DFT results

Within rVV10, CoCuCrS4 in P222 is found to have a D_calc of 3.569 g/cm^3, a nearest-neighbor distance averaged over all atoms of 2.189 Å, a cell length a of 5.115 Å, a unit-cell edge length b of 5.230 Å, a c of 5.265 Å and a mean bond length at the Cu site for 4-fold coordination of 2.304 Å. Ag3Au4In2 in C2/m was studied in SevenNet-l3i5 (machine-learned potential), where its average volume per atom equals 18.9 Å³ per atom. The (001) surface of NaCrF6 in Fm-3m (8.1 Å film) was studied in r2SCAN-L, where its magnetization M equals 0.12 Bohr magnetons per atom. CdSe4Y2 in I41/amd was studied in HSE06, where its calculated widest band gap in the vicinity of the Fermi level equals 1.492 eV and its calculated gap between the highest occupied and lowest unoccupied levels equals 1.492 eV. A nanosheet of Bi2CaS4 in R-3m (1 layer thick) was studied in vdW-DF2, where its electron affinity (EA) equals 5.41 eV. AgGaInLa in F-43m was studied in HSE06, where its calculated gap between the highest occupied and lowest unoccupied levels equals 0.000 eV. Within PBEsol, a cadmium-on-gallium substitution (site 1 of 3) in AuGa4Y2Zn3 in C222 (site fraction 1/12) is found to have a substitution energy of 0.41 eV. Within LDA, RuSi2V5 in P-4m2 is found to have a density of states within about 0.4 eV of the Fermi energy of 0.619 states/eV per atom. a (100)-oriented In3Ir surface in Pnma (11.2 Å thick film) was studied in HSEsol (remark: doubtful: it includes the strain energy of another functional's geometry), where its E_surf equals 1.33 J/m2. Neutral cadmium on the magnesium site (site 2 of 2) in CdMgS2 in P3m1 (32-atom supercell) was studied in r²SCAN, where its mean outward relaxation of the nearest neighbours around the defect equals 0.080 Å and its largest displacement magnitude among host-lattice atoms equals 0.101 Å. Sn substituting for Mg in Mg2SiO4 in Fd-3m (1 in 16) was studied in r2SCAN+rVV10, where its substitution energy equals 6.94 eV. Al8Rh3Ru in Immm was studied in BEEF-vdW (remark: doubtful: the cell and its end members may not have kept one structure), where its ΔH_mix relative to RuAl2 (I4/mmm) and RhAl2 (I4/mmm) equals 15.13 meV per atom. The (010) surface of Ag3InSn2 in Cmcm (8.5 Å film) was studied in HSE06, where its density of states within about 0.2 eV of the Fermi energy equals 0.333 states/eV per atom. CoMoSi in Pnma was studied in TM, where its calculated bandgap equals 0.00 eV. Within BEEF-vdW, HfMoCr4 in F-43m is found to have a density of states within about 0.4 eV of the Fermi energy of 1.138 states/eV per atom. A zirconium-on-niobium substitution (7-fold site) in B3Nb2 in Cmcm (25% Zr doping) was studied in r²SCAN, where its cell length a equals 3.357 Å, its unit-cell edge length b equals 19.82 Å, its c equals 3.144 Å, its ⟨d_NN⟩ (dopant site, 7-fold coordination) equals 2.496 Å and its change in average atomic volume equals 3.666 %.